Computed values

crystal & symmetry & case & theory & result \\
\hline
C$_{12}$H$_{14}$CdN$_4$O$_6$ & P$\bar{1}$, no. 2 & - & r²SCAN+rVV10 & volume 9.5 Å³/atom \\
Mg2 S4 Zr1 & Cmcm, no. 63 & - & r2SCAN & volume 18.8 Å³/atom \\
SrGaF6 & Fm-3m & - & r2SCAN & mean spins with what they induce (F) 0.17 μB \\
Fe1 K1 S3 Sc1 & P2$_1$/m, no. 11 & - & r2SCAN & hole mass (at 3° from [101]) 1.7 m_e; hole mass (along b) 7.3 m_e; hole mass (at 7° from [10−1]) 41 m_e \\
O1 Ra2 Sb2 Sr2 & I4/mmm, no. 139 & - & r²SCAN+rVV10 & nearest neighbours (Sr–O) 2.56 Å; nearest neighbours (Ra–O) 3.06 Å; nearest neighbours (Sr–Sb) 3.48 Å \\
Mn1 Si3 Ta4 & I4/mcm, no. 140 & - & r2SCAN & field gradient Vzz (Ta) 9.46 ×10²¹ V/m²; field gradient's asymmetry (Ta) 0.78; quadrupole coupling size (Ta) 725 MHz; highest NQR line (Ta) 145 MHz; field gradient Vzz (Mn) -5.27 ×10²¹ V/m²; field gradient's asymmetry (Mn) 0.20 \\
Ag1 O2 Y2 & I4/mmm, no. 139 & - & r2SCAN & plasma frequency 3.98 eV; rms Fermi velocity 7.98 ×10⁵ m/s; resistivity times mean free path 25.1 ×10⁻¹⁶ Ω m²; lowest plasma frequency 0.66 eV; highest plasma frequency 4.85 eV; resistivity times mean free path along best axis 16.9 ×10⁻¹⁶ Ω m² \\
Ba8 Pt2 Rh1 Zn1 & P2/m, no. 10 & - & r2SCAN & site moments (Zn) 0.12 μB \\
Au4 Mo1 Pd5 & P4/mmm, no. 123 & - & r2SCAN & reflectance (450 nm) 57 %; reflectance (550 nm) 60 %; reflectance (633 nm) 65 %; reflectance (650 nm) 65 % \\
Ba3 Lu2 O7 & I4/mmm, no. 139 & - & r2SCAN & wavelength (dip in reflectance) 460 nm; reflectance (dip in reflectance) 2 % \\
As3 Ca1 F15 & P2$_1$2$_1$2$_1$, no. 19 & - & r2SCAN & distance to the next valence band 0.00 eV \\
Mg4 Na1 P3 & R$\bar{3}$m, no. 166 & - & r2SCAN & formation energy -0.77 eV/atom \\
Ni1 O3 Sn1 & R$\bar{3}$, no. 148 & - & r²SCAN+U & bulk modulus 183 GPa \\
Cs1 Gd2 Rb1 Te4 & P$\bar{6}$m2, no. 187 & recoil-free γ-ray resonance absorption by gadolinium-155 & r²SCAN+rVV10 & isomer shift against a source in SmPd3 (Gd) 0.54 mm/s; quadrupole coupling (Gd) 0.40 mm/s; field gradient Vzz (Gd) 0.91 ×10²¹ V/m²; field gradient's asymmetry (Gd) 0.13 \\
Hg2 Sn2 Sr1 & C2/m, no. 12 & - & r2SCAN & interband ε2 (3 eV) 15; interband ε2 (5 eV) 4.1 \\
Ga2 Mg3 S6 & R3, no. 146 & - & r²SCAN shifted to the HSE06 gap & refractive index at 589 nm (across c) 2.18; refractive index at 589 nm (along c) 2.17 \\
Ba1 Ni2 Rh1 & R$\bar{3}$m, no. 166 & - & r2SCAN & states at the Fermi level 1.43 per eV per atom \\
ScIn7 & Fm-3m & - & r2SCAN & unscreened plasma energy of free electrons 6.58 eV; lowest plasmon 11.50 eV; plasmonic quality −ε1/ε2 at 633 nm 1.2; sunlight absorbed by an opaque piece 18 %; daylight through a 10 nm film 14 %; mean interband ε2 from 800 to 2500 nm 79 \\
Hg3UBr6 & Pnnm & - & r²SCAN+rVV10 & band centre from the Fermi level (filled shells, Br 4p) -2.89 eV \\
ordered Hf$_{0.5}$Ti$_{0.5}$Mn & P4/mmm, no. 123 & - & r2SCAN & plasma frequency 5.88 eV; rms Fermi velocity 4.11 ×10⁵ m/s; resistivity times mean free path 6.60 ×10⁻¹⁶ Ω m²; lowest plasma frequency 5.83 eV; highest plasma frequency 6.00 eV; resistivity times mean free path along best axis 6.04 ×10⁻¹⁶ Ω m² \\
C$_6$H$_{14}$Cl$_3$N$_2$NaO$_8$ & P$\bar{1}$, no. 2 & - & r²SCAN+rVV10 & elastic constant (C44) 7.6 GPa; elastic constant (C55) 2.4 GPa; elastic constant (C66) 3.2 GPa; elastic constant (C14) -1.7 GPa; elastic constant (C15) -0.7 GPa; elastic constant (C16) -1.8 GPa \\
Bi1 Cs3 Se3 & P2$_1$3, no. 198 & - & r²SCAN+rVV10 shifted to the HSE06 gap & onset of direct absorption at 10 per μm 2.96 eV; direct absorption at 589 nm 0.00 per μm; efficiency of an ideal solar cell 0.5 μm thick by direct absorption 6.6 % \\
Cs1 Cu2 F7 K2 & I4/mmm, no. 139 & - & r²SCAN+U & net magnetic moment 0.00 μB/atom \\
Ca1 Co2 O4 & Pnma, no. 62 & - & GW (G0W0@r²SCAN) & quasiparticle weight at valence top 0.66; quasiparticle weight at conduction bottom 0.67 \\
Sn3 Sr3 Zn2 & Cmcm, no. 63 & - & r2SCAN & states at the Fermi level 0.082 per eV per atom \\
Na7O2BrCl2 & I4/mmm & - & HSE06 & computed band gap 3.46 eV \\
C1 Cr1 Fe1 Sc2 Si2 & Cm, no. 8 & - & r2SCAN & electrons per atom (filled shells, Si 3p) 3.1; band centre from the Fermi level (filled shells, Si 3p) -3.35 eV; electrons per atom (filled shells, C 2p) 3.3; band centre from the Fermi level (filled shells, C 2p) -3.74 eV \\
K2NpSnO6 & Fm-3m & - & r²SCAN+U & field gradient Vzz (K) 0.00 ×10²¹ V/m²; field gradient Vzz (Sn) 0.021 ×10²¹ V/m²; field gradient's asymmetry (Sn) 0.00; field gradient Vzz (O) 7.79 ×10²¹ V/m²; field gradient's asymmetry (O) 0.00; quadrupole coupling size (O) 4.82 MHz \\
Pd3 Y2 Zn1 & P6$_3$/mmc, no. 194 & - & r2SCAN & states at the Fermi level 0.55 per eV per atom \\
Mn2 Pt1 Ta1 & P4/mmm, no. 123 & - & r2SCAN & magnetisation 0.98 T; spin polarisation at Fermi level -70 % \\
C$_4$H$_7$N$_3$O$_4$S & P2$_1$/c, no. 14 & - & r²SCAN+rVV10 & mean Bader basin volume (C) 8.6 Å³; mean Bader basin volume (H) 3.6 Å³; mean Bader basin volume (O) 16.6 Å³; mean Bader basin volume (N) 14.4 Å³; mean Bader basin volume (S) 3.6 Å³ \\
NaCdAsO4 & Pnma & - & r2SCAN & electrons per atom (filled shells, Cd 4d) 9.9; band centre from the valence band top (filled shells, Cd 4d) -5.87 eV; electrons per atom (filled shells, As 4s) 0.5; band centre from the valence band top (filled shells, As 4s) -8.16 eV; electrons per atom (filled shells, As 4p) 1.2; band centre from the valence band top (filled shells, As 4p) -4.29 eV \\